When the (10-1) face of CaP7 [P21/c] (outermost layer Ca, subsurface 2 P, from the bulk band edges) is calculated with DFT (r2SCAN), the ionization potential is 4.39 eV.